DFT results

Ti3VO6 in R3, (11-20) surface by DFT-r2SCAN → specific surface energy 1.56 J/m2
Os$_2$Re$_3$ZrSc$_2$ in R-3m, no. 166, (10-10) slab by DFT-r2SCAN → specific surface energy 2.68 J/m2
Ca$_4$Al$_6$O$_{14}$ in R3m, no. 160, (11-23) slab by DFT-r2SCAN (remark: may be polar) → specific surface energy 1.48 J/m2
Rh$_2$SrO$_4$ in Pnma, no. 62, (302) slab by DFT-r2SCAN → specific surface energy 1.71 J/m2
SiTe$_4$O$_4$F$_{20}$ in I-4, no. 82, (231) slab by r2SCAN+rVV10 → specific surface energy 0.09 J/m2
SnGe$_9$ in I-4m2, no. 119, (107) slab by r2SCAN+rVV10 → specific surface energy 1.17 J/m2
Ga$_2$BAs$_3$ in Cmc2$_1$, no. 36, (010) slab by DFT-r2SCAN → specific surface energy 0.70 J/m2
KBaScWO6 in P4/nmm, (110) surface by DFT-r2SCAN → specific surface energy 1.13 J/m2
CoOs3Si6 in P-4c2, (100) surface by DFT-r2SCAN → specific surface energy 1.84 J/m2
Sn$_3$Ni$_5$Li in P6$_3$/mcm, no. 193, (10-12) slab, no spin by DFT-r2SCAN (remark: perhaps lowered by a distortion) → specific surface energy 1.12 J/m2
RhOs$_2$NiTa$_2$ in Pmma, no. 51, (011) slab, no spin by DFT-PBEsol → specific surface energy 2.87 J/m2
RuCd$_2$Cl$_6$ in R-3, no. 148, (0001) slab by r2SCAN+rVV10 → specific surface energy 0.12 J/m2
CsCl-type CoTi, (111) slab by DFT-r2SCAN → specific surface energy 2.71 J/m2
KNbO2 in P63/mmc, (0001) surface by DFT-r2SCAN (remark: may be polar) → specific surface energy 1.99 J/m2
Sc$_2$AsP in I4$_1$/amd, no. 141, (001) slab by DFT-r2SCAN → specific surface energy 0.78 J/m2
InScMgS$_4$ in P4$_1$22, no. 91, (210) slab by r2SCAN+rVV10 → specific surface energy 0.74 J/m2
Al$_6$Zr$_7$Sc in P-6m2, no. 187, (10-12) slab by DFT-r2SCAN → specific surface energy 1.95 J/m2
BeSr$_2$Si in R3m, no. 160, (0001) slab by DFT-r2SCAN → specific surface energy 0.41 J/m2
AuPt$_3$Si in P4/nmm, no. 129, (102) slab by DFT-r2SCAN → specific surface energy 1.55 J/m2
BiSn$_4$In in C2/m, no. 12, (010) slab by RPBE (remark: perhaps lowered by a distortion) → specific surface energy 0.18 J/m2
GaCoCe in C2/m, no. 12, (20-1) slab, no spin by DFT-PBEsol → specific surface energy 1.42 J/m2
Os$_2$IrO$_6$ in Pbcn, no. 60, (100) slab by DFT-r2SCAN → specific surface energy 1.74 J/m2
WTa$_4$Ge$_3$ in I4/mcm, no. 140, (321) slab by DFT-r2SCAN → specific surface energy 2.13 J/m2
Ir5Si4 in P-1, (001) surface by DFT-r2SCAN → specific surface energy 1.73 J/m2
Y2SnSb in Cmcm, (131) surface by DFT-r2SCAN → specific surface energy 0.87 J/m2
CrGaMgO$_4$ in Imma, no. 74, (013) slab by DFT-r2SCAN → specific surface energy 1.88 J/m2
InMgCuTe$_3$ in Cm, no. 8, (111) slab by r2SCAN+rVV10 → specific surface energy 0.53 J/m2
Co$_2$V$_3$B$_4$ in Immm, no. 71, (170) slab by DFT-r2SCAN → specific surface energy 2.97 J/m2
Y2Pt2O7 in Fd-3m, (111) surface by DFT-r2SCAN (remark: may be polar) → specific surface energy 1.72 J/m2
Rh$_6$La$_7$ in P6$_3$/m, no. 176, (12-31) slab by DFT-r2SCAN → specific surface energy 0.97 J/m2
Hf2Ru in P-3m1, (11-20) surface by DFT-PBEsol → specific surface energy 1.91 J/m2
La2MgSiO6 in R-3, (11-20) surface by DFT-r2SCAN → specific surface energy 1.29 J/m2